HSE run on diamond (C), complex of a vacancy and substitutional Sn, charge 0, spin 1, about D3d symmetry, nucleus: C with 4 C at 1.51 to 1.55 Å, 1.51 Å from the atom with the most spin, mean of 6 alike finished: isotropic HFCC for ¹³C = -4.86 MHz, anisotropic ¹³C HFC A_aniso (A∥ = A_iso + 2A_aniso) = 0.43 MHz, spin density integrated over the atom's Voronoi cell = -0.001 electrons, site-projected net spin of s character (PAW sphere) = -0.001 electrons, atomic p spin population ρp (PAW sphere) = -0.004 electrons
r²SCAN+rVV10 run on single Pt atom adsorbed on bare Ge(100) in the p(2×2) asymmetric-dimer reconstruction, reactive adsorption included (remark: this method missed its lab check; it reacts with the surface, and a lower structure may well be missing) finished: adsorption energy relative to the isolated gas-phase atom (positive = exothermic) = 5.93 eV
HSE06-D3(BJ)//r²SCAN+rVV10 run on Si(110) surface covered with adsorbed chlorine, neutral S atom on Si's site, 1.25 nm² supercell (remark: r2SCAN+rVV10 missed its lab check; includes a rearrangement of the surface; includes the strain of a crowded layer; other bonds change too; the dopant has lost some of that site's bonds) finished: segregation energy from the 6th layer to the outermost layer, negative when segregation is favoured = -0.49 eV
DD-PBE0 on HSE06 geometries run on wurtzite AlN (P63mc), Pt on Al's site, charge +2, spin 1/2, about Cs symmetry, nucleus: Al with 4 N at 1.87 to 1.96 Å, 3.25 Å from the atom with the most spin, mean of 2 alike finished: ²⁷Al quadrupolar coupling constant = 5.77 MHz, spin density integrated over the atom's Voronoi cell = 0.003 electrons
r²SCAN+rVV10 run on amorphous SiO_x (x = 1.75) in a supercell of composition Si40O70, reaction Si-O + H2 → Si-H + H-O of one molecule with one Si-O bond, bare glass before the molecule comes, one 1.63 Å Si–O bond chosen for a low-energy product, attacked Si bonded to 4 O, leaving O bonded to 2 Si at 139° to the reacting bond (remark: the glass is a bond-switching model) finished: attacked-Si Bader charge = 3.26 e, AIM charge on the departing oxygen atom = -1.63 e
harmonic transition-state theory on RPBE//rev-vdW-DF2 run on the reaction CH3OH* → CH3* + OH* on Ru(0001) precovered with 2.9 PF3 per nm², 1.02 nm² cell (remark: the program warned about an electronic state) finished: log10 k_fwd (s⁻¹) at 200 °C = -5.3, log10 k_fwd (s⁻¹) at 300 °C = -2.0, log10 k_fwd (s⁻¹) at 400 °C = 0.3, log10 of the reverse reaction rate per site in s⁻¹ at unit coverages and 300 °C = -6.0, log10 of the probability of reaction per impinging gas molecule at 300 °C, provided the layer does not block it = -17.0
GGA-PBEsol run on grain-boundary Sb in bcc Mo, S3 (111)[1-10] symmetric tilt boundary, one solute per 0.69 nm² of boundary area (remark: the same calculation in r2SCAN missed its lab check) finished: lowest segregation energy, referenced to a substitutional site in bulk Mo (negative values favour segregation) = -1.03 eV
GGA-PBEsol run on Ni (Fm-3m), in tension along [111], other stresses relaxed (remark: not checked against measurements; in PBEsol an instability sets in before the peak) finished: critical engineering strain εc at peak tensile stress = 25 %
ωB97X-D3(BJ) run on gas-phase protolysis Ta((CH3)3CN)(N(CH3)2)3 + HCOOH → Ta((CH3)3CN)(N(CH3)2)2(HCOO) + HN(CH3)2 finished: length of the new tantalum–oxygen bond in the first reaction product = 2.15 Å, Mayer bond order of the new Ta-O bond in the first product = 0.88, q_Ta (Hirshfeld, product 1) = 0.69 e, d(H–N) of the new bond in the second product = 1.01 Å, Mayer's bond order for the new hydrogen-nitrogen bond in the second-listed product = 0.98
RPBE//PBE0-D3(BJ) run on gas-phase reaction CH3CH2NH2 → CH2NH2 + CH3 (remark: not checked against measurements) finished: ΔH_rxn at 298 K = 303.7 kJ mol⁻¹
r²SCAN run on added oxygen atom in amorphous Mo36Si18N46, single cell, bottleneck of the minimum-barrier percolating pathway, d(Mo) = 1.91, 1.98, 2.03, 2.04 Å, no zero-point correction (remark: not checked against measurements; the glass itself settled at a saddle, which makes this unsure; a most stable site has a host atom moved to another place, and a lower one may have been missed; for H in metallic glasses such barriers are mostly above the measured ones; a learned potential made the glass) finished: Ea,diff = 3.27 eV
scalar-relativistic r²SCAN run on Lu–Lu pair (neutral atoms, isolated), most stable electronic state found within the spin-unrestricted approach finished: 2M_S at R = 0.4 Å = 2, 2M_S at R = 0.45 Å = 2, 2M_S at R = 0.5 Å = 2, 2M_S at R = 0.6 Å = 0.00, 2M_S at R = 0.7 Å = 2, 2M_S at R = 0.8 Å = 2
RPBE//r²SCAN+rVV10 run on clean RuO2(110), etch step *OH + *OH → *O + H2O(g) (H2O forming from OH and a neighbouring OH; once the site has reacted with 2 HF), 1.18 nm² supercell (remark: not checked against measurements; its electronic state is in doubt; other bonds change too; r2SCAN+rVV10's magnetism here may be an artefact; the initial surface may have a lower form) finished: reaction energy including product desorption = 2.00 eV, reaction energy (to separated products), optimal site found = 1.17 eV, reaction energy to the adsorbed products, before desorption = 0.69 eV
r²SCAN+rVV10 run on single Rh adatom on bare hexagonal La2O3(0001), not reacted with the substrate (remark: this method missed its lab check) finished: adsorption energy relative to the isolated gas-phase atom (positive = exothermic) = 2.41 eV
r²SCAN+rVV10 run on missing oxygen atom with 2 added hydrogen atoms near the monolayer-MoS2/amorphous-SiO2 interface, 1.8 Å into the a-SiO2 from interface 1 (remark: one site in one model; one charge is only metastable; the passivant doesn't stay bonded at the defect; the same calculation in HSE06 missed its lab check) finished: defect level (+2/0) above the valence band edge of monolayer MoS2 = -1.29 eV
optB88-vdW//rev-vdW-DF2 run on CHCCHCHO* dissociation into CCHCHO* and CH* on Pt(111) (remark: not checked against measurements) finished: ΔE_rxn (species adsorbed separately) = -0.65 eV